Q: What does r²SCAN, for the best-conducting or the mean polarisation give for AgLi<sub>2</sub>Sn<sub>2</sub> (I4<sub>1</sub>/amd, No. 141)?
A: The energy of the lowest plasmon for the best-conducting or the mean polarisation is 12.09 eV.

Q: What does Boltzmann equation in r²SCAN give for beryllium carbonate (BeCO<sub>3</sub>) (Ama2, No. 40) (temperature: 300)?
A: The mean lattice thermal conductivity at 300 K by the Boltzmann equation in r2SCAN is 4.44 W/(m K).

Q: What does r²SCAN+rVV10 give for AgGe<sub>3</sub>SbTe<sub>5</sub> (R3m, No. 160)?
A: The volume is 27.2 Å³/atom.

Q: What does r²SCAN give for BaHg3 (P63/mmc)?
A: The volume is 30.5 Å³/atom.

Task: estimate the GGA-PBEsol result for Hf2IrSi2 (P4/mbm).
Answer: formation energy -1.03 eV/atom

Q: What does r²SCAN give for TcY<sub>2</sub>Zr (Pnma, No. 62)?
A: The volume is 25.4 Å³/atom.

Q: What does r²SCAN+rVV10 give for Cl<sub>3</sub>GeTl (P2<sub>1</sub>/m, No. 11)?
A: The formation energy is -1.10 eV/atom.

Task: estimate the r²SCAN result for B<sub>4</sub>CNb<sub>2</sub>Ti (R-3m, No. 166).
Answer: volume 9.4 Å³/atom

Q: What does r²SCAN give for BrN<sub>3</sub>Sr<sub>2</sub>U (P-6m2, No. 187)?
A: The volume is 21.0 Å³/atom.

Q: What does r²SCAN give for HfS<sub>5</sub>SeZr (Pm, No. 6)?
A: The magnetic moment is 0.00 μB/atom.

Task: estimate the r²SCAN+rVV10 result for CdLa<sub>2</sub>Se<sub>4</sub> (I-42d, No. 122).
Answer: formation energy -1.82 eV/atom

Q: What does r²SCAN give for CaO<sub>6</sub>TaV (P1, No. 1)?
A: The electronic permittivity is 4.28.

Q: What does r²SCAN give for LuAuAl (P-62m)?
A: The formation energy is -0.84 eV/atom.

Task: estimate the r²SCAN+rVV10 result for Au<sub>2</sub>BaO<sub>28</sub>S<sub>8</sub> (C2, No. 5).
Answer: magnetic moment 0.00 μB/atom

Q: What does HSE give for ClCsF<sub>4</sub>Pb<sub>2</sub> (R-3m, No. 166)?
A: The calculated band gap is 4.59 eV.

Task: estimate the r²SCAN result for divanadium hydride (V<sub>2</sub>H) (I4<sub>1</sub>/amd, No. 141).
Answer: magnetic moment 0.00 μB/atom

Task: estimate the GGA-PBE result for CaAg2Sn2Te4 (R-3m).
Answer: volume 30.5 Å³/atom

Q: What does r²SCAN give for Al<sub>4</sub>As<sub>3</sub>CuSe<sub>2</sub> (I-4m2, No. 119)?
A: The density is 4.11 g/cm³, the energy above competing phases is 8 meV/atom and the cohesive energy is 3.86 eV/atom.

In the lab, Zr3N4 (cubic Th3P4 type, I-43d) shows a band gap of 1.6 eV (direct; spectroscopy combined with theory, soft X-ray spectroscopy).
Q: What does evGW0 give for Zr3N4 (R-3m)?
A: The calculated band gap is 1.91 eV.

Task: estimate the r²SCAN result for Cs<sub>2</sub>S<sub>6</sub>Sn<sub>3</sub> (C2/m, No. 12).
Answer: volume 29.9 Å³/atom

Q: What does r²SCAN give for F<sub>7</sub>LiSc<sub>2</sub> (P4/mbm, No. 127)?
A: The shear modulus is 39 GPa and the Young's modulus is 104 GPa.

Q: What does GGA-PBE give for Te<sub>5</sub>Y (P4/nmm, No. 129)?
A: The magnetic moment is 0.00 μB/atom.

Q: What does r²SCAN give for BaIrP (P213)?
A: The density is 8.71 g/cm³, the energy above competing phases is 19 meV/atom, the cohesive energy is 5.27 eV/atom and the states at Fermi level is 0.28 per eV per atom.

Task: estimate the r²SCAN result for MgMnSeS (Pmm2).
Answer: density 3.32 g/cm³, energy above competing phases 26 meV/atom and cohesive energy 3.89 eV/atom